Computed values

compound	space group	system	functional	remark	result
rocksalt MgO	-	pair made of a hydrogen interstitial defect and a sodium substitutional on magnesium (H$_\text{i}$–Na$_\text{Mg}$), q = 0, point group Cs	HSE06 at r2SCAN's lattice	-	H–O bond length at the defect 0.961 Å; d(H···O) from the defect H to the closest acceptor it faces 2.273 Å; Na–H bond length at the defect 1.799 Å
α-quartz SiO$_{2}$	-	pair made of a copper interstitial defect and an aluminum substitutional on silicon (Cu$_\text{i}$–Al$_\text{Si}$), charge 0, atom: O with 1 Si at 1.61 Å, 1 Al at 1.77 Å and 1 Cu at 2.11 Å, 1.8 Å from the defect	HSE06 ΔSCF on r2SCAN geometries	such values missed their lab check	O 1s XPS chemical shift relative to the defect-free host -0.79 eV
monoclinic Hf$_{0.5}$Zr$_{0.5}$O$_{2}$, space group P21/c, doped with sodium (6.25% of cation sites) and containing 4.69% compensating oxygen vacancies	-	zero external stress, random alloy modelled by one Hf$_{15}$Zr$_{15}$Na$_{2}$O$_{61}$ SQS	LDA	not checked against measurements	minimum pseudocubic lattice parameter 5.083 Å; intermediate axis length of the pseudocubic unit cell 5.149 Å; length of the longest pseudocubic cell edge 5.253 Å
H2O attack on the Si–Si bond of the silicon model cluster SiH$_{3}$–SiH$_{3}$ in aqueous solution	-	extra explicit H2O: 4, medium: pure water, mechanism: associative	ωB97M-V/SMD//B3LYP-D4	this method missed its lab check	ΔG‡ component at 25 °C from the electronic energy in vacuum 139.2 kJ mol⁻¹; implicit solvation term in ΔG‡ (25 °C) -59.0 kJ mol⁻¹; ZPE correction to the activation free energy at 25 °C 3.1 kJ mol⁻¹; ΔH‡_thermal (25 °C, excl. ZPE) -1.5 kJ mol⁻¹; entropy term (-TΔS) of the free energy barrier at 25 °C 45.2 kJ mol⁻¹
second transition state for cleavage of the W–O bond in the WO$_{3}$ cluster model WO$_{2}$(OH)-OWO$_{2}$OH by HF$_{2}$⁻ in water	-	6 further explicit waters, etchant at 1 mol/L, a path on which the metal first binds the new group; at this point: W-F forms and H transfer	ωB97M-V/SMD//B3LYP-D4	-	Wiberg bond index (WBI) for the W-O bond to the departing group 0.79; intrinsic atomic orbital partial charge on the central tungsten atom 2.10 e; IAO atomic charge on the departing O atom -0.82 e; W-F Wiberg bond order (forming bond) 0.05
Ru(EtCp)2 adsorbed on θ-TaN(0001), with a full layer of NH in the places of the next N	-	undissociated, 1.12 molecules/nm²	r2SCAN+rVV10	an idealized termination	total Bader charge summed over the adsorbate atoms, net of nuclear charge -0.01 e; adsorption-induced work function change 0.02 eV
monoclinic HfO2	P21/c	Bi on Hf's site, charge 0, spin 1/2, about C1 symmetry, nucleus: O with 2 Hf at 2.03 to 2.11 Å and 1 Bi at 2.13 Å, 2.13 Å from the atom with the most spin	r2SCAN on HSE06 geometries	this charge is never the stable one; in a test radical the isotropic part was over 25% off the all-electron value	isotropic part of the ¹⁷O hyperfine tensor -48.7 MHz; ¹⁷O anisotropic hfi parameter (A∥ − a)/2 -17.6 MHz
corundum (Al$_{2}$O$_{3}$)	-	pair made of a hydrogen interstitial defect and a zinc substitutional on aluminum (H$_\text{i}$–Zn$_\text{Al}$), total spin moment of 1 μB in the +1 charge state and 0 μB in the 0 charge state	HSE06	such energies were too low in their lab check	vertical photoluminescence energy for electron capture at charge +1 6.08 eV; vertical optical ionization energy, hole to the valence band, initial charge state +1 2.03 eV
non-crystalline In-Zn oxide of metal composition In:Zn = 1:5	-	O atom (bonded to 4 Zn; 3.83 Å from the defect) at interstitial H (charge +1; as a hydroxyl; nearest metals Zn at 2.2 Å, Zn at 2.4 Å, Zn at 2.4 Å, Zn at 2.7 Å and In at 2.7 Å)	LAK on r2SCAN geometries	such values missed their lab check; a learned potential made the glass; includes a lasting rearrangement of the glass; the sign means little, as η is near 1	¹⁷O NMR quadrupolar coupling parameter C_Q 2.86 MHz
Cu(100) (clean surface)	-	surface Cu atom (bonded to H and 8 Cu, and to Si of the adsorbate; 0.1 Å above the adsorbate-free surface's top heavy atom) beside reacted SiH2Cl2 (split into ClH2Si (on Cu) and Cl (on Cu)), θ = 0.99 nm⁻²	PBEsol ΔSCF on r2SCAN+rVV10 geometries	its lab check passed, but had no case like this; other products may be lower	Cu 2p3/2 binding energy (referenced to the Fermi level, calibrated to one measured line) 933.02 eV; XPS chemical shift of Cu 2p3/2 from the substrate component 0.21 eV
amorphous In-Ga-Zn-O (In:Ga:Zn = 1:4:1)	-	In atom (bonded to 5 O and 1 H; to 6 O without the defect; 2.02 Å from the defect) at an O vacancy holding one H (charge -1; as H on metal; the missing O was bonded to 1 In, 1 Ga and 1 Zn; nearest metals Ga at 1.7 Å, In at 2.0 Å, Zn at 2.2 Å, Ga at 3.2 Å and Ga at 3.7 Å)	LAK on r2SCAN geometries	such values missed their lab check, which had only other elements; a learned potential made the glass; metals trap two of the electrons, and in HSE06 such forms are almost never as stable as charge +1	¹¹⁵In quadrupole coupling C_Q (eQV_zz/h) -183 MHz
LiNbO3-type LiTaO$_{3}$	-	copper substitutional on tantalum (Cu$_\text{Ta}$)	r2SCAN with HSE06 band edges	less sure for a partly filled d or f shell; the carriers may be the host's own; a charge may not be stable; the host's gap is unsure; this method missed its lab check	trap level E$_{t}$ − E$_{v}$ (4+/3+) 0.60 eV; trap depth E$_{c}$ − E$_{t}$ (4+/3+) 4.84 eV